- tetragonal ZrTiRu$_4$Sn$_2$ (P4/mmm), temperature: 300: DFT-r2SCAN 4-phonon to total scattering rate ratio for heat-carrying modes (phonon BTE, r2SCAN, 300 K) 6.0 %, MFP below which phonons contribute 50% of κ$_{lat}$ at room temperature (r²SCAN, BTE) 37.6 nm